Simulation summary

formula, space group, case, functional, result
Cs15NaPd8I16Cl32, C2, (11-1) surface, r²SCAN, surface energy σ 0.12 J/m2
Mo₄WFe₅Sr₁₀O₃₀, P-1, -, r2SCAN+U, ΔHf -2.58 eV per atom
CuLu₂KSe₄, Cmcm, -, r2SCAN+rVV10, volume 24.2 Å³ per atom
Pt₂Ra₄Se, R-3m, -, r2SCAN+rVV10, volume 41.3 Å³ per atom